Computed values

Crystal & Symmetry & System & Theory & Result \\
\hline
HfV2WN2 & P4mm & P substituting for N (next to 4 Hf, 1 V and 1 W), 12.5% P & r2SCAN & unit cell dimension a 3.147 Å; lattice parameter c 7.425 Å; mean distance between the dopant and its 6 nearest neighbours 2.348 Å; change in average atomic volume 4.753 % \\
chalcopyrite AgGaS2 & - & Zn at the Ag position, 25% Zn & r2SCAN & unit cell dimension a 5.693 Å; lattice parameter c 10.65 Å; mean distance between the dopant and its 4 nearest neighbours 2.360 Å; change in average atomic volume 0.286 % \\